DFT results

r²SCAN+rVV10 gives rhombohedral Sr₄P₂IBr (R-3m, No. 166) a bulk modulus B0 of 34 GPa.

r²SCAN predicts that orthorhombic CdSiN₂ (Pna2₁, No. 33) has a bulk modulus B0 of 190 GPa.